First-principles data

SnGeTe2 (space group R-3m) (+4.5% shear strain between [1-100] and [0001]) was studied in PBEsol, where its energy relative to the unstrained cell equals 10.73 meV/atom and its shear stress equals 2.727 GPa.

NiV2O6 (space group P-1) (-2% uniaxial strain along [001]) was studied in PET-OMat-S (machine-learned potential), where its energy relative to the unstrained cell equals 1.908 meV/atom and its uniaxial stress, positive in tension equals -2.639 GPa.

BiNiO3 (space group R3c) (-0.5% biaxial strain in the (0001) plane) was studied in PBEsol, where its energy relative to the unstrained cell equals 0.665 meV/atom and its mean in-plane stress, positive in tension equals -1.559 GPa.

Within PBE, orthorhombic ordered W₀.₇₅Mo₀.₂₅O₃ (space group Pmm2, orthorhombic) ([010] axis strained uniaxially by +2.4%) is found to have an energy relative to the unstrained cell of 5.289 meV/atom and a uniaxial stress, positive in tension of 5.047 GPa.

Within rigid-ion Morse (force field), rutile germanium dioxide (+2% biaxial (001) strain at constant perpendicular cell length) is found to have an energy relative to the unstrained cell of 13.25 meV/atom and a mean in-plane stress, positive in tension of 10.57 GPa.

L12 FePd₃ (-2.4% (001) biaxial strain) was studied in PET-OMat-S (machine-learned potential), where its energy relative to the unstrained cell equals 9.783 meV/atom and its mean in-plane stress, positive in tension equals -4.661 GPa.

trigonal Ag₂BaS₂ (space group P3̄m1, trigonal) (-1.5% (101̄0) biaxial strain) was studied in PBEsol, where its energy relative to the unstrained cell equals 3.523 meV/atom and its mean in-plane stress, positive in tension equals -1.667 GPa.

A freestanding sheet of SSeV (under an in-plane biaxial strain of +1%) was studied in SevenNet-0 (machine-learned potential), where its energy relative to the unstrained cell equals 0.800 meV/atom and its mean in-plane stress, positive in tension equals 0.384 N/m.

A freestanding sheet of Sb₂SeTe₂ (under an in-plane biaxial strain of -3%) was studied in PBEsol, where its energy relative to the unstrained cell equals 15.86 meV/atom and its mean in-plane stress, positive in tension equals -2.827 N/m.

Within SevenNet-0 (machine-learned potential), trigonal Co₂Ni₂PdPt (space group P3m1, trigonal) ([0001] axis strained uniaxially by +1.6%) is found to have an energy relative to the unstrained cell of 3.018 meV/atom and a uniaxial stress, positive in tension of 4.795 GPa.

Within MACE-MPA-0 (machine-learned potential), WC-type NbN (space group P-6m2) (-2.4% biaxial strain in the (0001) plane, other dimensions held) is found to have an energy relative to the unstrained cell of 39.15 meV/atom and a mean in-plane stress, positive in tension of -25.40 GPa.

Within SevenNet-0 (machine-learned potential), orthorhombic ordered Ga₀.₇₅Al₀.₂₅P (space group Pmm2, orthorhombic) (+1.12% [100]/[010] shear strain) is found to have an energy relative to the unstrained cell of 0.175 meV/atom and a shear stress of 0.241 GPa.